DFT results

Calculations on La2TiBiO6 (R3) with PBE+U yield an electron effective mass m* of 4.71 mₑ.
Calculations on NaNO2 (Imm2) (under uniaxial strain of +1.6% in the [010] direction, other dimensions fixed) with r2SCAN meta-GGA yield an electron effective mass m* of 2.91 mₑ.